crystal & symmetry & method & nearest-neighbour Li–Pt distance [Å] & nearest-neighbour Pt–Al distance [Å] & nearest-neighbour spacing d(Li–Li) [Å] & nearest-neighbour Li–Mg distance [Å] \\
\hline
AlPt$_2$MgLi$_4$ & P$\bar{4}$m2 & r2SCAN meta-GGA & 2.58 & 2.58 & 2.62 & 2.69 \\